First-principles data

According to r²SCAN, trigonal Ga$_{3}$AuY$_{2}$ [#156] has a 4p orbital population per Ga atom (occupied states) of 2.3 and an E$_{F}$-referenced center of mass of the occupied Ga 4p partial DOS of -2.96 eV.
According to r2SCAN+rVV10, Zr2Te3 [P21/m] has a 4d orbital population per Zr atom (occupied states) of 3.0, an E$_{F}$-referenced center of mass of the occupied Zr 4d partial DOS of -2.68 eV, a 5s orbital population per Te atom (occupied states) of 1.7, an E$_{F}$-referenced center of mass of the occupied Te 5s partial DOS of -11.76 eV, a 5p orbital population per Te atom (occupied states) of 4.4 and an E$_{F}$-referenced center of mass of the occupied Te 5p partial DOS of -3.41 eV.
According to r²SCAN, orthorhombic NiGeS [#29] has a 3p orbital population per S atom (occupied states) of 4.5 and a band center ε_3p − E$_{VBM}$ of occupied S states of -4.05 eV.
According to r2SCAN+rVV10, monoclinic SnSb$_{3}$Se$_{6}$ [#11] has a 5s orbital population per Sn atom (occupied states) of 1.8, an E$_{F}$-referenced center of mass of the occupied Sn 5s partial DOS of -5.66 eV, a 5p orbital population per Sn atom (occupied states) of 1.8, a 5s orbital population per Sb atom (occupied states) of 1.9, an E$_{F}$-referenced center of mass of the occupied Sb 5s partial DOS of -8.61 eV and a 5p orbital population per Sb atom (occupied states) of 2.5.
According to r2SCAN+U+rVV10, trigonal Mn$_{3}$Cs$_{6}$Cl$_{14}$ [#143] has a 5p orbital population per Cs atom (occupied states) of 6.0, a band center ε_5p − E$_{VBM}$ of occupied Cs states of -6.65 eV, a 3d orbital population per Mn atom (occupied states) of 5.1, a band center ε_3d − E$_{VBM}$ of occupied Mn states of -2.95 eV, a 3p orbital population per Cl atom (occupied states) of 5.6 and a band center ε_3p − E$_{VBM}$ of occupied Cl states of -1.88 eV.
At the r²SCAN level, orthorhombic Al$_{2}$Cu$_{2}$Ca$_{3}$ [#57] shows a 3d orbital population per Cu atom (occupied states) of 9.8, an E$_{F}$-referenced center of mass of the occupied Cu 3d partial DOS of -3.29 eV, a 3p orbital population per Al atom (occupied states) of 3.3 and an E$_{F}$-referenced center of mass of the occupied Al 3p partial DOS of -1.77 eV.
At the r²SCAN level, tetragonal Ir$_{12}$Ru$_{3}$Cr [#123] shows a 3d orbital population per Cr atom (occupied states) of 5.0, an E$_{F}$-referenced center of mass of the occupied Cr 3d partial DOS of -2.46 eV, a 4d orbital population per Ru atom (occupied states) of 7.2, an E$_{F}$-referenced center of mass of the occupied Ru 4d partial DOS of -3.33 eV, a 5d orbital population per Ir atom (occupied states) of 7.8 and an E$_{F}$-referenced center of mass of the occupied Ir 5d partial DOS of -3.92 eV.
At the r²SCAN level, tetragonal GaNi$_{12}$Hf$_{3}$ [#123] shows a 4p orbital population per Ga atom (occupied states) of 2.5 and an E$_{F}$-referenced center of mass of the occupied Ga 4p partial DOS of -4.29 eV.